Computed values

compound & case & method & remark & result \\
\hline
a-InGaZnO (In:Ga:Zn = 1:3:6) with one O atom replaced by F & at an O site originally bonded to Ga at 1.93 Å, Zn at 1.96 Å, Zn at 1.99 Å, Zn at 2.05 Å & r2SCAN & a learned potential made the glass; not checked against measurements; one site in one model; includes a lasting rearrangement of the glass & reaction energy for filling the oxygen vacancy with ½F₂ (charge state 0 → +1, Fermi level at the CBM, negative if favorable) -5.24 eV; reaction energy for filling the oxygen vacancy with ½F₂ (charge state +2 → +1, Fermi level at the CBM, negative if favorable) -4.61 eV \\
N on O's site in amorphous Ga-Zn oxide (Ga:Zn = 2:1) & at an O site originally bonded to Ga at 1.82 Å, Ga at 1.95 Å, Zn at 1.98 Å & HISS & a learned potential made the glass; not checked against measurements, and a related check on crystals missed; one site in one model & reaction energy for filling the oxygen vacancy with ½N₂ (charge state 0 → -1, Fermi level at the CBM, negative if favorable) -0.92 eV; reaction energy for filling the oxygen vacancy with ½N₂ (charge state +2 → -1, Fermi level at the CBM, negative if favorable) -2.37 eV \\
a-InGaZnO (In:Ga:Zn = 5:1:3) with one O atom replaced by Cl & at an O site originally bonded to Zn at 1.99 Å, In at 2.05 Å, In at 2.09 Å & HSE06 (relaxed in HSE06) & a learned potential made the glass; not checked against measurements; one site in one model; includes a lasting rearrangement of the glass & reaction energy for filling the oxygen vacancy with ½Cl₂ (charge state 0 → +1, Fermi level at the CBM, negative if favorable) -2.06 eV; reaction energy for filling the oxygen vacancy with ½Cl₂ (charge state +2 → +1, Fermi level at the CBM, negative if favorable) -2.14 eV \\
low-density amorphous InGaZnO₄ (5.24 g/cm³) with one O atom replaced by F & at an O site originally bonded to Zn at 1.99 Å, Zn at 2.00 Å, In at 2.05 Å, In at 2.16 Å & r2SCAN & a learned potential made the glass; not checked against measurements; one site in one model; includes a lasting rearrangement of the glass & reaction energy for filling the oxygen vacancy with ½F₂ (charge state 0 → +1, Fermi level at the CBM, negative if favorable) -4.90 eV; reaction energy for filling the oxygen vacancy with ½F₂ (charge state +2 → +1, Fermi level at the CBM, negative if favorable) -4.74 eV \\
a-InGaZnO (In:Ga:Zn = 10:1:1) with one O atom replaced by Cl & at an O site originally bonded to Ga at 1.86 Å, Ga at 1.87 Å, Zn at 1.97 Å & DD-PBE0 & a learned potential made the glass; not checked against measurements; one site in one model & reaction energy for filling the oxygen vacancy with ½Cl₂ (charge state 0 → +1, Fermi level at the CBM, negative if favorable) -3.00 eV; reaction energy for filling the oxygen vacancy with ½Cl₂ (charge state +2 → +1, Fermi level at the CBM, negative if favorable) -1.68 eV \\
one N atom replacing one O atom in amorphous Ga-Zn oxide (Ga:Zn atomic ratio 1:1) & mean over 7 sites with 2 Ga + 1 Zn around the replaced O & HSE06 & a learned potential made the glass; not checked against measurements, and a related check on crystals missed & reaction energy for filling the oxygen vacancy with ½N₂ (charge state 0 → -1, Fermi level at the CBM, negative if favorable) -0.41 eV; reaction energy for filling the oxygen vacancy with ½N₂ (charge state +2 → -1, Fermi level at the CBM, negative if favorable) -1.71 eV \\